Simulation summary

When Ni$_{4}$Si$_{4}$TiZr$_{2}$ (space group Imm2) is calculated with DFT (r2SCAN), the formation energy referenced to the Immm phases of Ti$_{3}$Ni$_{4}$Si$_{4}$ and Zr$_{3}$Ni$_{4}$Si$_{4}$ is -4.149 meV per atom.